Computed values

Calculations on GaInNAs (space group Pmn21, orthorhombic) (-2% isotropic strain within the (001) plane) with r2SCAN yield a distance from Ga to its farthest first-shell neighbor of 1.932 Å and a lattice strain Δd/d0 of the (001) planes of 2.197 %.

Calculations on ordered Ga0.2Al0.8N (space group Imm2, orthorhombic) (-0.5% [100] uniaxial strain) with r2SCAN yield a distance from Ga to its farthest first-shell neighbor of 1.955 Å and a mean lateral strain ε_lat of 0.114 %.